Calculations on Ba₂Sr₂BeO₅ [No. 164] with r2SCAN yield a crystal density of 4.89 g/cm³, a decomposition energy (negative if stable) of 194 meV atom⁻¹ and an atomization energy per atom of 5.29 eV per atom.